compound; symmetry; case; experimental value; method; result
Mo₂ReS₆; #156; -; -; PBE; "average DOS within approximately ±0.2 eV of the Fermi level 0.386 states/eV per atom; spin polarisation of the electronic states near the Fermi level 19.58 %; largest atomic spin magnetic moment 0.379 μ_B"
W₂B; #140; under biaxial strain of -1% in the (001) plane; -; PW91; average DOS within approximately ±0.2 eV of the Fermi level 0.555 states/eV per atom
InGaP₂; #166; -; -; PBE; "average DOS within approximately ±0.2 eV of the Fermi level 0.559 states/eV per atom; average Fermi velocity 6.680 10⁵ m/s"
B2 CoFe; #221; -; ordered moment 2.8 μB (for Fe, ordered alloy, approximate, neutron diffraction and magnetization); AM05; "average DOS within approximately ±0.2 eV of the Fermi level 0.819 states/eV per atom; average Fermi velocity 3.601 10⁵ m/s; spin polarisation of the electronic states near the Fermi level -62.04 %; largest atomic spin magnetic moment 2.744 μ_B"
Ta2TiVC4; Pmmm; -0.8% biaxial strain in the (010) plane; -; PBEsol; "average DOS within approximately ±0.2 eV of the Fermi level 0.370 states/eV per atom; ΔE vs. the undeformed cell 3.601 meV atom⁻¹; ⟨σ∥⟩ (tension positive) -6.681 GPa"
LaCr₂B₆; #71; using the ThCr₂B₆ cell parameters; -; r2SCAN; average DOS within approximately ±0.2 eV of the Fermi level 0.421 states/eV per atom
BiRuO₃; #161; under biaxial strain of -1.2% in the (0001) plane; -; PBE; "average DOS within approximately ±0.2 eV of the Fermi level 0.721 states/eV per atom; ΔE vs. the undeformed cell 3.335 meV atom⁻¹; ⟨σ∥⟩ (tension positive) -3.406 GPa"
GeSi₂C₂Sn; #44; at 9 GPa; -; PBEsol+D3; average DOS within approximately ±0.2 eV of the Fermi level 0.226 states/eV per atom